Relaxed structures from a DFT study of Cd on Al's site at the threading screw (c-type) dislocation in AlN (P63mc)

They can include metastable forms and reference structures, such as a clean host or a free molecule. Learned potentials proposed many of the starting structures, and made any amorphous part.

The defect in the dipole's cell (Al335CdN336, charge -1), relaxed in r2SCAN:
672
Lattice="17.0646 -18.8737 2.4891 20.2065 18.8737 -2.4891 0 0 9.9566" pbc="T T T"
N 26.646 11.685 -1.413
N 17.385 11.666 -1.328
N 15.856 14.321 -1.322
N 20.464 11.691 -1.203
N 23.555 11.696 -1.232
N 18.918 14.402 -1.1
Al 14.232 9.886 -1.018
N 22.012 14.403 -1.047
Al 26.672 9.88 -0.87
Al 15.802 7.22 -0.819
Al 17.355 9.88 -0.763
Al 15.802 12.539 -0.829
N 20.458 17.109 -0.797
Al 25.115 7.193 -0.743
Al 20.455 9.887 -0.65
Al 23.561 9.889 -0.687
Al 25.12 12.579 -0.671
Al 17.347 4.503 -0.551
Al 18.902 7.188 -0.643
Al 22.009 7.189 -0.618
Al 18.902 12.585 -0.622
Al 22.009 12.585 -0.571
Al 20.454 4.495 -0.463
Al 23.572 4.491 -0.52
Al 17.341 15.278 -0.523
Al 20.454 15.279 -0.39
Al 18.904 1.809 -0.226
Al 22.019 1.805 -0.22
N 4.914 4.508 -0.103
N 31.227 1.889 0.017
Al 1.798 0.886 0.091
Al 4.896 0.884 0.094
Al 35.955 0.883 0.132
N 7.979 4.616 0.101
Al 14.119 -0.921 0.205
N 9.333 2.076 0.178
N 32.847 4.534 0.223
Al 26.565 -0.927 0.289
Al 7.939 0.928 0.256
Al 32.77 0.931 0.251
N 9.598 7.207 0.408
Al 15.77 -3.578 0.501
Al 25.087 -3.592 0.53
Al 6.452 3.597 0.486
N 11.156 9.891 0.55
N 11.069 -4.499 0.607
N 11.157 4.503 0.594
N 29.786 -4.517 0.682
Al 29.672 -1.443 0.697
Al 11.062 1.501 0.678
N 29.718 4.51 0.683
Al 12.668 -3.527 0.831
Al 7.978 6.351 0.813
N 12.709 7.202 0.765
Al 26.604 -6.345 0.899
Al 31.322 3.536 0.905
Al 9.446 3.773 0.888
N 28.189 7.195 0.883
N 14.26 9.893 0.883
Al 28.082 -3.769 0.97
N 12.871 1.961 1.044
N 26.635 9.879 1.03
N 7.981 -4.484 1.062
N 31.5 -1.94 1.079
N 26.611 4.492 1.117
N 14.28 4.552 1.102
N 15.817 7.207 1.082
N 17.366 9.89 1.136
N 15.819 12.579 1.067
Al 11.133 -6.284 1.185
N 9.563 -1.736 1.228
N 28.203 1.736 1.24
Al 11.117 6.305 1.173
N 25.08 7.191 1.153
N 23.542 9.898 1.213
N 25.094 12.597 1.231
Al 9.574 -8.99 1.324
Al 29.745 -6.3 1.277
N 17.344 4.472 1.348
Al 29.781 6.277 1.285
N 18.902 7.179 1.257
N 21.993 7.185 1.283
Al 12.673 8.998 1.323
N 20.452 9.893 1.25
N 18.911 12.603 1.278
N 22.002 12.603 1.329
N 4.905 -4.474 1.351
N 20.44 4.472 1.439
N 23.537 4.478 1.383
N 17.365 15.311 1.375
Al 9.567 -3.618 1.518
N 6.432 -1.773 1.533
Al 28.205 3.599 1.543
Al 28.223 8.979 1.47
Al 14.226 11.686 1.477
N 20.458 15.305 1.509
Al 8.018 -6.3 1.557
Al 31.341 -3.654 1.598
N 34.415 -1.747 1.617
N 15.767 1.748 1.585
N 25.061 1.777 1.564
Al 12.702 3.682 1.564
Al 14.236 6.344 1.58
Al 26.662 6.294 1.637
Al 15.789 9.004 1.625
N 3.354 -1.768 1.672
N 18.877 1.768 1.675
N 21.981 1.77 1.681
Al 25.106 8.983 1.721
Al 26.654 11.651 1.67
Al 15.795 14.358 1.738
Al 17.335 6.295 1.817
Al 18.897 8.984 1.803
Al 22.003 8.988 1.838
Al 17.348 11.679 1.75
Al 23.556 11.684 1.846
Al 6.47 -3.609 1.921
Al 15.771 3.606 1.92
Al 20.446 6.29 1.916
Al 23.554 6.292 1.862
Al 20.45 11.685 1.874
N 17.3 -0.93 1.997
N 20.418 -0.924 1.986
N 23.515 -0.932 2.017
N 1.798 0.927 1.992
N 4.901 0.932 2
N 35.948 0.936 2.03
Al 25.109 3.607 1.958
Al 18.892 14.383 1.977
Al 22.004 14.38 2.03
Al 3.359 -3.599 2.079
N 14.094 -0.976 2.125
N 7.945 0.942 2.12
Al 18.884 3.6 2.079
Al 21.996 3.599 2.091
Al 7.882 -0.884 2.23
N 26.551 -0.943 2.156
Al 32.776 -0.929 2.206
Al 10.671 -0.716 2.209
Al 14.135 0.947 2.194
Al 26.534 0.887 2.242
N 32.748 0.991 2.175
N 18.869 -14.373 2.335
N 18.871 -3.611 2.266
N 21.984 -3.614 2.284
Al 4.893 -0.91 2.34
Al 29.32 0.764 2.259
Al 17.316 0.91 2.341
Al 20.448 17.073 2.278
N 15.749 -14.368 2.427
N 20.43 -6.295 2.446
N 15.753 -3.616 2.396
N 25.097 -3.626 2.435
N 29.567 -0.952 2.444
Al 1.798 -0.907 2.377
Al 35.954 -0.905 2.368
Al 20.431 0.91 2.372
Al 23.53 0.91 2.357
N 10.972 1.001 2.44
N 6.472 3.623 2.392
N 17.318 -11.684 2.519
N 20.427 -11.678 2.49
N 18.875 -8.987 2.526
N 17.32 -6.297 2.498
N 23.545 -6.304 2.543
N 23.523 -11.646 2.611
N 15.77 -8.995 2.638
N 21.981 -8.978 2.559
N 14.208 -11.664 2.698
N 25.1 -8.995 2.742
N 14.21 -6.336 2.698
N 12.639 -3.679 2.736
Al 15.742 -1.767 2.734
Al 18.868 -1.78 2.67
Al 21.973 -1.781 2.686
Al 3.349 1.783 2.678
N 9.551 3.698 2.747
N 8.024 6.328 2.713
N 26.65 -6.324 2.799
N 28.188 -3.685 2.833
Al 25.053 -1.785 2.804
Al 6.432 1.787 2.779
Al 34.38 1.768 2.784
N 31.288 3.689 2.813
Al 17.315 -15.294 2.877
Al 20.419 -15.294 2.859
N 12.645 -8.987 2.892
Al 20.43 -4.477 2.919
Al 14.211 -15.294 3.046
Al 18.875 -12.596 3.037
N 11.078 -11.67 3
Al 17.329 -4.477 2.973
Al 23.533 -4.483 3.006
Al 4.905 4.487 2.972
Al 15.774 -12.595 3.139
Al 21.97 -12.586 3.085
Al 20.428 -9.886 3.114
Al 18.883 -7.183 3.077
Al 21.977 -7.176 3.105
N 11.086 -6.299 3.086
Al 28.14 -1.822 3.098
Al 9.49 1.853 3.051
N 11.158 6.279 3.073
Al 17.334 -9.897 3.15
Al 23.515 -9.868 3.23
N 9.535 -8.986 3.223
Al 15.793 -7.202 3.2
N 29.785 -6.282 3.177
Al 14.244 -4.536 3.183
Al 7.975 4.525 3.233
N 29.734 6.302 3.189
N 12.709 8.972 3.223
Al 14.233 -9.886 3.332
Al 25.073 -7.194 3.287
Al 26.608 -4.513 3.299
Al 12.727 -1.957 3.323
Al 32.89 4.537 3.256
Al 12.675 -12.576 3.384
N 9.426 -3.722 3.387
Al 31.358 1.963 3.403
N 28.055 3.73 3.426
N 28.192 8.993 3.371
N 14.267 11.67 3.375
Al 26.634 -9.874 3.481
Al 12.681 -7.2 3.484
N 7.959 -6.327 3.457
N 31.344 -3.558 3.507
N 12.669 3.525 3.462
N 14.249 6.272 3.475
N 26.604 6.338 3.538
Al 9.565 7.196 3.478
N 15.81 8.974 3.524
Al 11.123 -9.895 3.629
Al 28.19 -7.183 3.591
N 25.081 9 3.621
Al 11.125 9.893 3.63
N 17.38 11.665 3.646
N 26.637 11.673 3.571
N 15.863 14.339 3.621
Al 11.102 -4.513 3.673
Al 11.073 4.499 3.691
Al 29.735 4.496 3.742
N 17.348 6.267 3.716
N 18.911 8.97 3.702
N 21.999 8.985 3.739
N 23.551 11.701 3.746
Al 9.568 -7.209 3.843
Al 29.723 -4.485 3.763
N 6.431 -3.575 3.831
N 10.964 -1.371 3.806
N 15.785 3.563 3.811
N 20.445 6.272 3.815
N 23.532 6.281 3.765
N 20.462 11.69 3.775
N 29.593 1.407 3.885
N 25.064 3.58 3.869
Al 12.663 7.192 3.855
N 18.922 14.396 3.877
N 22.015 14.406 3.931
N 3.344 -3.571 3.979
N 18.883 3.572 3.977
N 21.978 3.573 3.991
Al 28.215 7.2 3.951
Al 14.227 9.884 3.962
N 7.905 -0.867 4.077
N 32.856 -0.833 4.119
N 14.125 0.867 4.108
N 26.521 0.858 4.097
Al 26.663 9.876 4.112
Al 15.804 12.552 4.141
Al 7.968 -4.594 4.178
Al 9.288 -2.054 4.211
N 4.883 -0.875 4.24
N 17.306 0.877 4.234
Al 27.904 2.053 4.246
Al 14.198 4.489 4.156
Al 26.606 4.591 4.234
Al 15.777 7.19 4.159
Al 25.09 7.22 4.236
Al 17.346 9.874 4.213
N 20.474 17.109 4.178
N 1.8 -0.875 4.276
N 35.973 -0.867 4.262
N 20.42 0.879 4.271
N 23.506 0.875 4.257
Al 12.461 1.768 4.266
Al 18.888 7.185 4.333
Al 20.449 9.887 4.327
Al 23.553 9.898 4.292
Al 25.119 12.583 4.308
Al 4.902 -4.502 4.429
Al 31.363 -1.873 4.383
Al 17.314 4.493 4.424
Al 21.995 7.194 4.361
Al 18.901 12.58 4.356
Al 22.007 12.588 4.408
Al 20.434 4.496 4.515
Al 23.538 4.502 4.461
Al 17.351 15.271 4.456
N 15.805 -1.823 4.63
N 18.89 -1.811 4.569
N 21.997 -1.813 4.586
N 3.381 1.811 4.578
Al 15.708 1.803 4.605
Al 20.459 15.279 4.587
Al 6.432 -1.808 4.67
N 25.116 -1.821 4.705
Al 34.389 -1.793 4.661
N 6.518 1.81 4.681
Al 18.862 1.807 4.744
Al 25.061 1.809 4.696
N 34.448 1.837 4.682
N 17.314 -15.258 4.777
N 20.427 -15.26 4.76
N 20.442 -4.498 4.82
Al 3.347 -1.806 4.756
Al 21.975 1.807 4.764
N 14.197 -15.251 4.942
N 18.879 -12.576 4.938
N 17.333 -4.505 4.873
N 23.563 -4.504 4.91
N 9.698 1.857 4.908
N 4.939 4.5 4.875
N 15.764 -12.571 5.039
N 21.987 -12.569 4.986
N 20.437 -9.882 5.015
N 18.886 -7.193 4.978
N 21.996 -7.187 5.006
N 28.272 -1.859 4.982
N 17.331 -9.894 5.05
N 23.544 -9.874 5.129
N 15.791 -7.224 5.099
N 14.268 -4.612 5.079
Al 17.349 -0.882 5.069
Al 20.442 -0.883 5.064
Al 23.548 -0.88 5.103
Al 1.818 0.887 5.069
Al 4.933 0.882 5.083
Al 35.992 0.889 5.104
N 8.057 4.516 5.123
Al 17.305 -17.09 5.18
N 14.213 -9.872 5.23
N 25.11 -7.203 5.184
N 26.678 -4.523 5.189
N 12.914 -2.073 5.156
Al 14.307 -0.926 5.232
Al 26.696 -0.907 5.215
Al 8.127 0.923 5.185
N 31.546 2.089 5.239
N 32.916 4.627 5.152
N 12.654 -12.53 5.276
Al 18.892 -3.577 5.345
Al 32.948 0.945 5.301
Al 18.872 -14.395 5.413
N 26.669 -9.888 5.38
N 12.651 -7.202 5.386
Al 21.995 -3.578 5.361
N 9.611 7.195 5.376
Al 15.769 -14.395 5.506
N 11.092 -9.885 5.53
N 28.236 -7.203 5.489
Al 20.438 -6.275 5.525
Al 15.795 -3.594 5.462
Al 25.098 -3.579 5.527
Al 6.477 3.581 5.48
N 11.158 9.882 5.529
Al 17.333 -11.696 5.597
Al 20.426 -11.687 5.568
Al 18.885 -8.985 5.603
Al 21.978 -8.974 5.64
Al 17.344 -6.284 5.573
Al 23.54 -6.277 5.625
N 11.09 -4.5 5.572
N 11.178 4.501 5.585
N 29.723 4.494 5.65
Al 23.513 -11.668 5.698
Al 15.798 -9.001 5.718
N 9.54 -7.197 5.744
N 29.812 -4.505 5.656
Al 11.185 -1.498 5.657
Al 14.236 -11.673 5.771
Al 25.082 -8.985 5.82
Al 14.27 -6.347 5.791
Al 29.783 1.622 5.787
Al 9.579 3.529 5.809
Al 8.018 6.295 5.784
N 12.705 7.189 5.752
Al 26.641 -6.292 5.871
Al 12.801 -3.77 5.865
Al 28.198 -3.544 5.88
N 28.185 7.211 5.853
N 14.262 9.879 5.861
Al 12.679 -8.995 5.97
N 9.376 -1.959 6.023
N 27.919 2 6.049
Al 31.453 3.781 5.954
N 14.267 4.485 6.038
N 26.645 9.904 6.012
N 15.849 12.539 6.039
Al 11.122 -11.683 6.086
N 7.968 -4.549 6.082
N 26.585 4.577 6.138
N 15.81 7.185 6.054
N 25.071 7.222 6.136
N 17.371 9.87 6.112
Al 11.131 -6.302 6.151
N 31.517 -1.867 6.222
N 12.683 1.738 6.205
Al 11.114 6.285 6.163
N 18.903 7.175 6.234
N 20.456 9.891 6.229
N 23.543 9.909 6.192
N 25.106 12.61 6.207
Al 9.575 -8.993 6.3
Al 29.741 -6.28 6.262
N 4.904 -4.468 6.329
N 17.343 4.475 6.327
Al 29.775 6.294 6.252
N 21.992 7.187 6.262
Al 12.675 8.988 6.301
N 18.921 12.593 6.258
N 22.009 12.605 6.307
N 20.442 4.472 6.417
N 23.531 4.48 6.36
Al 28.229 8.995 6.449
Al 14.239 11.674 6.445
N 17.39 15.294 6.362
Al 9.545 -3.679 6.543
N 15.815 1.775 6.509
Al 12.68 3.619 6.494
Al 14.23 6.3 6.534
N 20.475 15.303 6.486
Al 8.012 -6.34 6.559
Al 31.345 -3.661 6.583
N 34.465 -1.766 6.56
N 6.481 -1.745 6.566
Cd 29.681 -0.798 6.623
N 18.892 1.77 6.646
N 25.08 1.757 6.592
Al 28.153 3.694 6.621
Al 26.65 6.352 6.642
Al 15.788 8.988 6.598
Al 26.678 11.687 6.648
N 3.371 -1.764 6.657
N 21.99 1.768 6.665
Al 25.108 9.008 6.704
Al 17.364 11.655 6.728
Al 15.842 14.299 6.733
Al 17.337 6.294 6.795
Al 23.555 6.297 6.842
Al 18.902 8.978 6.781
Al 22.007 8.99 6.816
Al 23.566 11.693 6.824
Al 6.476 -3.603 6.901
Al 15.778 3.61 6.897
Al 25.106 3.609 6.938
Al 20.449 6.289 6.894
Al 20.459 11.683 6.853
N 17.345 -0.929 6.975
N 20.445 -0.925 6.965
N 23.558 -0.933 6.998
N 1.823 0.928 6.97
N 4.945 0.933 6.978
N 35.987 0.937 7.007
Al 18.913 14.375 6.955
Al 22.019 14.382 7.008
N 17.332 -17.056 7.079
Al 3.364 -3.596 7.061
N 26.735 -0.959 7.125
N 14.302 -0.94 7.097
N 8.152 0.978 7.105
Al 18.889 3.601 7.054
Al 21.999 3.598 7.073
N 18.887 -3.611 7.246
Al 8.112 -0.944 7.174
Al 32.926 -0.908 7.229
Al 11.574 0.72 7.186
Al 14.363 0.887 7.207
N 32.922 0.938 7.155
Al 26.708 0.951 7.214
N 18.884 -14.373 7.313
N 21.999 -3.615 7.261
Al 4.931 -0.907 7.323
Al 35.981 -0.906 7.349
Al 17.353 0.912 7.316
Al 23.554 0.908 7.345
Al 20.473 17.07 7.258
N 15.773 -14.359 7.406
N 20.438 -6.297 7.425
N 15.776 -3.619 7.368
N 25.117 -3.62 7.421
N 11.276 -0.997 7.417
Al 1.815 -0.906 7.357
Al 20.446 0.91 7.351
N 6.494 3.619 7.376
N 17.329 -11.68 7.497
N 20.439 -11.682 7.469
N 18.883 -8.989 7.504
N 21.991 -8.986 7.54
N 17.33 -6.299 7.474
N 23.552 -6.302 7.525
N 23.548 -11.677 7.594
N 15.779 -8.986 7.618
N 29.761 1.202 7.6
N 14.229 -11.636 7.67
N 25.105 -9.002 7.717
N 14.226 -6.322 7.691
N 12.697 -3.694 7.725
Al 18.896 -1.781 7.653
Al 22.001 -1.782 7.662
Al 3.374 1.783 7.653
Al 6.504 1.769 7.715
N 9.608 3.681 7.714
N 8.037 6.336 7.676
Al 20.436 -15.295 7.837
N 26.662 -6.336 7.761
N 28.235 -3.68 7.781
Al 15.814 -1.784 7.756
Al 25.131 -1.763 7.75
Al 34.437 1.779 7.8
N 31.355 3.717 7.808
Al 17.332 -15.292 7.857
N 12.648 -8.978 7.87
Al 17.343 -4.482 7.949
Al 20.442 -4.478 7.898
Al 14.234 -15.273 8.009
Al 18.884 -12.596 8.016
N 11.089 -11.662 7.989
Al 23.545 -4.477 7.99
Al 12.756 -1.849 8.028
Al 4.917 4.479 7.954
Al 15.785 -12.585 8.115
Al 21.982 -12.595 8.067
Al 17.341 -9.894 8.13
Al 20.434 -9.889 8.093
Al 18.89 -7.184 8.056
Al 21.985 -7.18 8.084
N 11.091 -6.274 8.052
Al 31.363 1.836 8.114
N 11.162 6.299 8.064
N 29.741 6.292 8.15
Al 23.527 -9.887 8.206
N 9.54 -8.966 8.201
Al 15.804 -7.196 8.187
N 29.785 -6.302 8.164
Al 14.273 -4.521 8.21
Al 26.634 -4.527 8.234
Al 8.003 4.537 8.162
N 12.713 8.982 8.201
Al 14.243 -9.867 8.312
Al 25.081 -7.2 8.257
Al 9.518 1.958 8.302
Al 32.923 4.528 8.29
N 28.197 8.984 8.349
N 14.271 11.667 8.346
Al 12.713 -12.523 8.372
N 31.442 -3.723 8.45
N 9.578 -3.521 8.441
Al 28.212 -1.959 8.411
N 12.822 3.724 8.364
N 14.29 6.327 8.435
Al 26.636 -9.887 8.457
Al 12.684 -7.189 8.457
N 7.999 -6.269 8.454
N 28.205 3.565 8.503
N 26.642 6.29 8.535
Al 9.567 7.198 8.462
N 15.823 8.991 8.499
Al 11.125 -9.881 8.61
Al 28.191 -7.192 8.573
N 25.094 8.988 8.602
Al 11.124 9.885 8.607
Al 11.174 -4.495 8.67
Al 29.775 -4.502 8.739
Al 11.145 4.513 8.651
Al 29.817 4.495 8.743
N 17.362 6.276 8.698
N 23.547 6.273 8.74
N 18.918 8.972 8.682
N 22.005 8.982 8.717
Al 9.586 -7.188 8.834
N 6.462 -3.559 8.791
N 29.888 -1.291 8.819
N 11.282 1.374 8.784
N 15.818 3.576 8.807
N 25.097 3.567 8.829
N 20.456 6.271 8.794
Al 12.68 7.206 8.821
Al 28.233 7.187 8.941
N 3.364 -3.569 8.959
N 18.907 3.573 8.954
N 22.001 3.572 8.971
Al 8.05 -4.486 9.136
N 8.121 -0.863 9.089
N 32.981 -0.86 9.092
N 14.343 0.869 9.054
N 26.751 0.867 9.121
Al 31.524 -1.976 9.186
Al 9.784 -1.765 9.247
N 4.939 -0.874 9.216
N 36.005 -0.873 9.247
N 17.366 0.878 9.215
N 23.569 0.876 9.237
Al 28.512 1.712 9.159
Al 12.959 2.056 9.189
Al 26.686 4.49 9.193
Al 14.28 4.594 9.155
N 1.824 -0.877 9.255
N 20.454 0.88 9.25
Al 4.933 -4.49 9.405
Al 6.538 -1.8 9.586
N 18.864 -1.808 9.553
N 21.975 -1.813 9.56
N 25.06 -1.829 9.644
N 3.353 1.813 9.552
N 6.44 1.826 9.61
Al 15.816 1.81 9.646
Al 25.184 1.799 9.616
N 20.44 -15.26 9.736
Al 3.383 -1.804 9.726
N 15.729 -1.807 9.657
Al 34.437 -1.802 9.673
N 34.383 1.819 9.701
N 17.328 -15.257 9.757
N 20.429 -4.497 9.799
N 14.217 -15.249 9.912
N 18.881 -12.574 9.916
N 17.309 -4.496 9.851
N 23.543 -4.509 9.889
N 12.548 -1.855 9.886
N 15.769 -12.565 10.015
N 21.99 -12.576 9.966
N 17.325 -9.883 10.03
N 20.433 -9.883 9.993
N 18.875 -7.188 9.957
N 21.986 -7.19 9.983
Al 20.427 -0.883 10.042
N 23.537 -9.883 10.103
N 15.767 -7.193 10.084
N 26.611 -4.624 10.13
N 14.19 -4.513 10.101
Al 17.313 -0.879 10.059
Al 23.523 -0.883 10.069
Al 17.328 -17.089 10.161
N 14.212 -9.865 10.211
N 25.087 -7.232 10.156
N 27.937 -2.099 10.21
N 12.672 -12.535 10.27
Al 18.877 -3.576 10.323
Al 21.983 -3.578 10.339
Al 18.881 -14.393 10.391
N 26.665 -9.89 10.359
N 12.638 -7.192 10.355
Al 15.78 -14.389 10.481
Al 20.428 -11.688 10.546
N 11.093 -9.881 10.507
N 28.224 -7.213 10.476
Al 20.43 -6.274 10.502
Al 17.334 -11.69 10.575
Al 18.882 -8.981 10.582
Al 21.975 -8.976 10.616
Al 17.332 -6.276 10.556
Al 23.53 -6.284 10.598
Al 23.517 -11.673 10.668
Al 15.789 -8.982 10.698
N 9.543 -7.19 10.731
Al 14.245 -11.666 10.758
Al 25.071 -9 10.798
Al 14.23 -6.293 10.763
Al 12.678 -8.984 10.948
Al 11.127 -11.683 11.057
N 17.306 -17.06 12.062
